First-principles data

HSE06 predicts that a neutral H interstitial defect in C2K2MgO6 in R-3m (33-atom supercell) (remark: doubtful) has a calculated widest gap near the Fermi level of 2.991 eV.
HSE06 predicts that beta-B2CaH8 in P42/m has a calculated widest gap near the Fermi level of 6.514 eV and a calculated gap between filled and empty levels of 6.514 eV.
r2SCAN predicts that Cu at the Pd position in HfPd2Pt in P4/mmm (25% Cu-doped) has a lattice constant a of 3.916 Å, a lattice constant c of 4.099 Å, a mean distance from the doped site to its 12 nearest neighbours of 2.813 Å and a change in volume per atom of -0.997 %.
r2SCAN predicts that Ga3YZn(1 0 0) surface in I4mm (12.5 Å thin film) has a surface energy of 0.80 J/m2.
PBEsol gives Ce4Cu3In2Pt in Amm2 an energy of mixing from Ce2Pt2In and Ce2Cu2In in the P4/mbm structure of -12.51 meV/atom.
PBEsol gives In2ScZn(0 0 1) surface in Cmcm (5.0 Å thin film) a work function of 3.88 eV.
MACE-MPA-0 (machine-learned potential) predicts that Re at the In position in InP (on 1 of 16 sublattice sites) has a substitution energy of 1.66 eV.
PBEsol predicts that InMg3Zn2(1 1 0) surface in P4/mmm (4.6 Å thin film) (remark: doubtful) has a density of states within about 0.2 eV of the Fermi level of 0.544 states/eV per atom.
r2SCAN+D3(BJ) gives a neutral Sc vacancy defect (8-fold site) in CuRh2Sc4Zn in R-3m (32-atom supercell) a density of states within about 0.4 eV of the Fermi level of 0.612 states/eV per atom.
PET-OMAD-S (machine-learned potential) gives the (10-10) surface of In2S3 in R-3c (5.7 Å film) a surface energy of 0.36 J/m2.
PBEsol predicts that a neutral Eu interstitial in EuGaGe in P63/mmc (36-atom cell, from the pure elements) has a formation energy of 0.88 eV.
HSE06 gives HgMg2Se5Zn2 in I-4m2 a calculated widest gap near the Fermi level of 1.855 eV and a calculated gap between filled and empty levels of 1.855 eV.